First-principles data

According to DFT (r2SCAN), a Zn atom (neighbours O at 1.94, 1.97 and 2.01 Å; H at 1.63 Å; nearest metal Zn at 2.86 Å; 1.63 Å from the defect) at an O vacancy holding two H (charge 0; as two H on metals; the missing O was bonded to 2 In and 2 Zn; nearest metals Zn at 2.1 Å, Zn at 2.1 Å, In at 2.2 Å, In at 2.8 Å and Zn at 3.2 Å) in amorphous In-Zn oxide (In:Zn = 1:5) (remark: not checked against measurements; a learned potential made the glass; with the core hole its sign may differ) has a Zn 1s XPS binding energy shift (initial-state approximation) referenced to the mean of all Zn sites in the defect-free film of 0.36 eV and a Zn 1s BE shift (initial state only, same atom, defective minus pristine) of 0.53 eV.